The reaction O-H* + Si2Cl6 → O-Si(SiCl3)Cl2* + HCl (first ligand exchange; SiCl3 = trichlorosilyl) on hydroxylated α-Al2O3(0001), with 15.3 bridging OH per nm² (1.37 nm² cell) was studied in ωB97M-V//r2SCAN+rVV10 (remark: not checked against measurements), where its reaction energy from separated reactants to separated products, best site found equals -1.09 eV. Within rev-vdW-DF2//r2SCAN+rVV10, the reaction Al(iBu)3 → C12H26Al* + H* (by C-H scission; Al(iBu)3 = triisobutylaluminium) on bare Mo(110) slab (surface cell area 1.54 nm²) (remark: not checked against measurements) is found to have an energy of the adsorbed products relative to the separated reactants, with surface annealing of -2.89 eV. PF_ads → F_ads + P_ads on the (111) surface of iridium was studied in r2SCAN+rVV10//rev-vdW-DF2 (remark: not checked against measurements), where its energy change of the surface reaction, each species adsorbed on its own equals 0.65 eV. Within rev-vdW-DF2//r2SCAN+rVV10, the reaction O-H* + HfCpCl3 → O-HfCl3* + CpH (HfCpCl3 = trichloro(cyclopentadienyl)hafnium) at a full inhibitor layer of (dimethylamino)trimethylsilane (bound by SiMe3(NMe2) + H* → SiC3H9* + C2H7N; 2.8 per nm²) on amorphous SiO2 with 4.1 OH/nm² (surface cell area 1.45 nm²) (remark: not checked against measurements; one patch of a glass that a learned potential made; the slab has a lower form) is found to have a reaction energy with the products still adsorbed, referenced to the separated reactants of 1.75 eV and a ΔEr for non-interacting reactants going to non-interacting products of 0.58 eV. The reaction N-H* + Ru(acac)3 → N-Ru(acac)2* + Hacac (Ru(acac)3 = tris(acetylacetonato)ruthenium) on amorphous Si3N4 with 4.3 NH2 and 4.3 NH per nm² (2.33 nm² cell) was studied in rev-vdW-DF2//r2SCAN+rVV10 (remark: not checked against measurements; its edge-sharing tetrahedra may be unusually reactive; one patch of a glass that a learned potential made; the slab has a lower form), where its reaction energy with the products still adsorbed, referenced to the separated reactants equals 0.11 eV, its ΔEr for non-interacting reactants going to non-interacting products equals 0.79 eV, its net reaction energy with reactants and products at infinite separation and the surface annealed equals -0.03 eV and its byproduct desorption energy, E_des equals 0.68 eV. Within RPBE//rev-vdW-DF2, CCHCH2CO(a) → CCHCHCO(a) + H(a) on the Ru(0001) facet (remark: not checked against measurements) is found to have an energy change of the surface reaction, each species adsorbed on its own of -0.33 eV. The etch step (*Si)Si(OH)3 + H2O2(g) → *Si(OH) + Si(OH)4(g) (H2O2 breaking the last Si-Si back bond; once the site has reacted with 2 H2O) on Si(111), with one H on each top Si atom (1.15 nm² cell) was studied in r2SCAN+rVV10 (remark: not checked against measurements; may include the relief of strain in an etched pit), where its ΣE(isolated products) − ΣE(isolated reactants) equals -5.25 eV. Within RPBE//r2SCAN+rVV10, the reaction triazole → C2H3N3* (with its ring open; triazole = 1,2,4-triazole) on TiN(100) (clean surface) (surface cell area 1.16 nm²) (remark: not checked against measurements) is found to have a reaction energy with the products still adsorbed, referenced to the separated reactants of -0.97 eV.